LAK on r²SCAN geometries gives an O atom (bonded to 2 Ga and 1 Zn; 3.58 Å from the defect) at interstitial H (charge -1; as a hydroxyl; nearest metals Zn at 2.7 Å, In at 2.7 Å, Ga at 3.0 Å, Ga at 3.1 Å and In at 3.2 Å) in low-density a-InGaZnO4 (ρ = 5.24 g/cm³) (remark: such values missed their lab check; a learned potential made the glass; metals trap two of the electrons, and in HSE06 such forms are almost never as stable as charge +1; includes a lasting rearrangement of the glass) a ¹⁷O quadrupole coupling C_Q (eQV_zz/h) of 4.19 MHz.